r²SCAN predicts that Lu₂Mn₂O₃Se₂ (I4/mmm, tetragonal) (remark: not the ground state) has a maximum spin magnetic moment on a single atom of 4.400 μB.
r²SCAN gives MnPd₈ (I4/mmm, tetragonal) a lattice constant a of 8.299 Å, a c-axis length of 3.896 Å, a ρ_calc of 11.22 g/cm3, an avg. NN distance rNN of 2.741 Å, a shortest Pd–neighbor distance in the first coordination shell of 2.732 Å and a maximum distance from Pd to its first-shell neighbors of 2.802 Å.
PBEsol+DMFT gives Pd₃PtY₂ (R3̄m, rhombohedral) a largest long-lived d-shell local moment in the paramagnetic state of 0.000 μB, a maximum instantaneous local moment of a d shell of 0.734 μB and a quasiparticle mass enhancement 1/Z of 1.012.
DD-RSH-CAM predicts that NiO₆SeSr (P312, trigonal) (on the lattice of SrNiTeO6) has a theoretical E_gap of 3.75 eV.
rev-vdW-DF2 predicts that BiCu (Pmma, orthorhombic) (-2% biaxial strain in the (001) plane) has a V/N of 21.3 Å3/atom.
r²SCAN predicts that Ge₄La₃Pd₂ (C2/m, monoclinic) has a lattice constant a of 11.46 Å, a lattice parameter b of 4.334 Å, a c-axis length of 8.606 Å, a ρ_calc of 7.293 g/cm3, an avg. NN distance rNN of 2.728 Å and a conventional unit cell angle β of 101.5 degrees.
GGA-PBEsol gives C₁₃H₁₁Br₂N₂Sb (Cm, monoclinic) (-0.8% biaxial strain in the (001) plane) (remark: doubtful) an electron effective mass m* of 3.32 m_0.
r2SCAN+D3(BJ) gives Ga8Te3Se5 (P3m1) (+1.5% biaxial strain in the (0001) plane) a (0001) out-of-plane strain of -0.786 %.
PET-OMat-S (machine-learned potential) gives Mo₃Pt₅ (P4/mmm, tetragonal) a formation enthalpy of -0.33 eV per atom.
PET-OMat-S (machine-learned potential) gives CoCu₂GaSc₄ (R3̄m, rhombohedral) an isotropic shear modulus μ (Hill approximation) of 38.32 GPa, a Young's modulus (Voigt–Reuss–Hill average) of 100.9 GPa, a stiffness matrix element C11 of 146.9 GPa, a stiffness matrix element C12 of 74.99 GPa, a stiffness matrix element C13 of 53.33 GPa and a stiffness matrix element C33 of 165.9 GPa.
vdW-DF-C09 predicts that IrV₅ (Cmmm, orthorhombic) (at 4 GPa) has a theoretical E_gap of 0.00 eV.
AM05 predicts that Mn2Mo3Pt2Ni3 (P4/mmm) (on the lattice of Mn2Fe3Pt2Ni3) has a net magnetization of 0.66 μB per atom.
GGA-PBEsol predicts that Mg2ZrGeN4 (P2/m) has a V/N of 10.5 Å3/atom.
LDA predicts that Pt2VNiGe2 (P-4m2) has a density of electronic states g(E) within roughly 0.2 eV on either side of the Fermi level of 1.096 states/eV per atom, a spin polarization P close to the Fermi level of 12.38 % and a maximum spin magnetic moment on a single atom of 0.817 μB.
r2SCAN+rVV10 gives Br₆Pb₂Sr (R3̄m, rhombohedral) an electron effective mass m* of 0.47 m_0.
LDA gives BaCo6As2 (P4/mmm) a net magnetization of 0.66 μB per atom.
SevenNet-0 (machine-learned potential) predicts that Mg₂Pb₅Se₂Te₅ (R3m, rhombohedral) (+1.5% biaxial strain in the (0001) plane, other dimensions held) has an E(ε) − E(0) of 3.697 meV atom⁻¹ and a mean in-plane stress σ∥ (positive = tensile) of 1.229 GPa.
HSE predicts that UCuGa (P63/mmc) has a formation enthalpy of -0.28 eV per atom.
r²SCAN predicts that CoNi₂PtSi₄ (I4mm, tetragonal) (on the lattice of CoPtNi2Al4) has a theoretical E_gap of 0.00 eV.
r2SCAN+D3(BJ) gives HfMoSe₄ (Cm, monoclinic) a V/N of 22.3 Å3/atom.
SOGGA11 predicts that Au₂Pd₃Sn₃ (R3̄m, rhombohedral) has a formation enthalpy of -0.28 eV per atom.
DD-r2SCANH gives MgCdSe2 (Amm2) a theoretical direct band gap of 2.903 eV and a median of the energy distribution of optical transitions of 7.165 eV.
MS2 gives BeGeNa₂S₄ (I4̄, tetragonal) a direction-averaged hole mass mh (harmonic mean) of 0.690 m_0.
r2SCAN+D3(BJ) gives S (Pnnm) (-3% biaxial strain in the (001) plane) an E(ε) − E(0) of 4.708 meV atom⁻¹ and a mean in-plane stress σ∥ (positive = tensile) of -0.944 GPa.
r²SCAN predicts that AlFe₂ (P3̄m1, trigonal) has a polycrystalline longitudinal sound velocity of 6.537 km/s, a transverse sound velocity vt of the polycrystalline aggregate of 3.666 km/s and a Debye temperature from elastic constants of 525.9 K.
GGA-PBEsol gives BaZnGeS4 (P21/m) (remark: doubtful) an electron effective mass m* of 0.63 m_0.
GGA-PBEsol gives LiFeO2 (I41/amd) (spins 90° spiral) an avg. NN distance rNN of 1.947 Å.
optB86b-vdW gives CFeGaZr₂ (P4/mmm, tetragonal) (remark: not the ground state) a density of electronic states g(E) within roughly 0.2 eV on either side of the Fermi level of 0.627 states/eV per atom, a spin polarization P close to the Fermi level of 5.91 % and a maximum spin magnetic moment on a single atom of 1.797 μB.
GFN1-xTB (tight binding) predicts that CoNiSi4 (Pmmn) (remark: doubtful: it relaxed to a cell whose proportions differ from the given one's by over 8%) has a V/N of 14.5 Å3/atom.
HSEsol predicts that KNaPRb (P6₃mc, hexagonal) has an absorption edge at α = 10 μm⁻¹ of 2.059 eV, a reflectivity R(λ = 589 nm) of 28.90 %, a real refractive index (589 nm) of 3.218, an absorption index k at 589 nm of 0.560, a real refractive index (193 nm) of 0.729 and an absorption index k at 193 nm of 1.000.
PET-OMat-S (machine-learned potential) predicts that N₃WY (R3c, rhombohedral) has an isotropic shear modulus μ (Hill approximation) of 50.12 GPa, a Young's modulus (Voigt–Reuss–Hill average) of 136.9 GPa, a stiffness matrix element C11 of 360.0 GPa, a stiffness matrix element C12 of 164.7 GPa, a stiffness matrix element C13 of 91.99 GPa and a stiffness matrix element C33 of 203.8 GPa.
PET-OMat-S (machine-learned potential) predicts that Al₂AsIn₃N₂P₂ (Pm, monoclinic) (+3% uniaxial strain along [001]) has an E(ε) − E(0) of 7.205 meV atom⁻¹ and an axial stress under uniaxial loading (tensile positive) of 3.828 GPa.